When Nb_Ge in alpha-germanium monoselenide (space group Pnma) is calculated with DD-RSH-CAM, the nearest-neighbor Nb-Se distance (charge state -1) is 2.60 Å and the displacement of Nb from the lattice site in charge state -1 is 0.83 Å.